First-principles data

A W interstitial defect (W_i) in B4C (boron carbide) in Cm was studied in DD-RSH-CAM (remark: a lower state may be missing; a charge may not be stable; this method missed its lab check), where its lowest stable charge equals -3 e. Within r2SCAN with HSE06 band edges, Ru on Al's site in alpha-Al2O3 in R-3c (remark: a charge may not be stable) is found to have a lowest stable charge of -5 e. Within r2SCAN with HSE06 band edges, a Ru interstitial defect (Ru_i) in ferroelectric lithium tantalate in R3c (remark: a lower state may be missing; a further charge may be stable) is found to have a lowest stable charge of 0.00 e. A Ti interstitial defect (Ti_i) in InP (indium phosphide) was studied in DD-RSH-CAM (remark: a lower state may be missing; a further charge may be stable; this method missed its lab check), where its lowest stable charge equals 0.00 e.